Calculated properties

compound	space group	functional	result
β-CCuNS	P6_3mc	r2SCAN	rms atomic displacement of copper per Cartesian direction at 298 K 0.144 Å; rms atomic displacement of carbon per Cartesian direction at 298 K 0.131 Å; rms atomic displacement of nitrogen per Cartesian direction at 298 K 0.156 Å; rms atomic displacement of sulfur per Cartesian direction at 298 K 0.120 Å
PMCA Cu2S4SnZn	-	r2SCAN	rms atomic displacement of copper per Cartesian direction at 298 K 0.124 Å; rms atomic displacement of zinc per Cartesian direction at 298 K 0.106 Å; rms atomic displacement of tin per Cartesian direction at 298 K 0.089 Å; rms atomic displacement of sulfur per Cartesian direction at 298 K 0.094 Å
Lu3Al5O12	Ia-3d	r2SCAN	rms atomic displacement of lutetium per Cartesian direction at 298 K 0.059 Å; rms atomic displacement of aluminum per Cartesian direction at 298 K 0.057 Å; rms atomic displacement of oxygen per Cartesian direction at 298 K 0.066 Å
skutterudite P3Rh	-	r2SCAN	rms atomic displacement of rhodium per Cartesian direction at 298 K 0.050 Å; rms atomic displacement of phosphorus per Cartesian direction at 298 K 0.060 Å